First-principles data

[r²SCAN+rVV10 on rescaled rev-vdW-DF2 geometries] outward transport of fluorine atoms at the NiSi2 (111) facet terminated by silicon, least strongly bound atom of the F adlayer (9.8 nm⁻², 5 per cell), from its lowest-energy site within 2.58 Å below the surface to its lowest-energy adsorption site, other adatoms remaining on the surface (remark: not checked against measurements; the saddle leads to a state with another adatom moved; not the effective barrier, as the route passes a lower minimum that would trap the atom): ETS − EIS without zero-point energy = -0.02 eV
[RPBE on rescaled rev-vdW-DF2 geometries] outward diffusive transport of Cl at the mixed Co–Si termination of CoSi2(110), chlorine at 1.2 atoms/nm², resurfacing from the most favorable site at most 2.15 Å deep to the most favorable surface site (remark: not checked against measurements; metastable, as a structure with a displaced host atom lies over 1 eV lower; a lower route may have been missed; the saddle leads to a state with a displaced host atom; not the effective barrier, as the route passes a lower minimum that would trap the atom): ETS − EIS without zero-point energy = -0.01 eV
[BEEF-vdW on rescaled rev-vdW-DF2 geometries] N diffusion into the Ni/Si-terminated NiSi(010) surface, b<a<c axes, the most weakly bound of 3 adsorbed N atoms per cell (5.2 atoms/nm²), the others staying on the surface, from the minimum-energy site in the 0–2.15 Å depth range to the minimum-energy site in the 2.15–4.3 Å depth range (remark: not checked against measurements; not the effective barrier, as the route passes a lower minimum that would trap the atom): ETS − EIS without zero-point energy = 1.37 eV
[rev-vdW-DF2] outward migration of boron at the Ru(10-15) stepped surface, 1.0 B atoms/nm², from the lowest-energy site at a depth of 2.15–4.3 Å to the lowest-energy site within 2.15 Å below the surface (remark: not checked against measurements; not the effective barrier, as the route passes a lower minimum that would trap the atom): ETS − EIS without zero-point energy = 1.57 eV
[rev-vdW-DF2] outward diffusion of B at the N-terminated ε-TaN(10-11) surface, boron at 1.2 atoms/nm², resurfacing from the most favorable site at most 2.15 Å deep to the most favorable surface site (remark: not checked against measurements; metastable, as a structure with a displaced host atom lies over 1 eV lower; a lower route may have been missed; the saddle leads to a state with a displaced host atom; not the effective barrier, as the route passes a lower minimum that would trap the atom): ETS − EIS without zero-point energy = 0.71 eV
[r²SCAN+rVV10 on rescaled rev-vdW-DF2 geometries] O in-diffusion at Si-terminated ZrSi2(021), axes c < a < b, 1.6 O atoms/nm², from its most stable site up to 2.58 Å deep to that 2.58 to 5.16 Å deep (remark: not checked against measurements; not the effective barrier, as the route passes a lower minimum that would trap the atom): ETS − EIS without zero-point energy = 1.21 eV
[r²SCAN+rVV10 on rescaled rev-vdW-DF2 geometries] O diffusion toward the bulk at the Pd(111) surface, 10.1 at./nm² of adsorbed O (6 per simulation cell), weakest-bound atom migrating from the shallower (≤ 2.15 Å) to the deeper (2.15–4.3 Å) subsurface region, most stable site in each, others as surface spectators (remark: not checked against measurements; a host atom moved far off its site; metastable, as a structure with a displaced host atom lies lower; the saddle leads to a state with another adatom moved; not the effective barrier, as the route passes a lower minimum that would trap the atom): ETS − EIS without zero-point energy = 1.45 eV